VNbCSn (space group P-6m2, no. 187); PBEsol+DMFT; computed band gap 0.00 eV
K2TlVSe4 (space group I-42m, no. 121), +1% uniaxial strain along [001]; DD-PBE0; computed band gap 2.45 eV
HfAuIn (space group P4/nmm, no. 129); HSE; computed band gap 0.00 eV
SrO2 (space group Cmcm, no. 63); sX-LDA; computed band gap 4.42 eV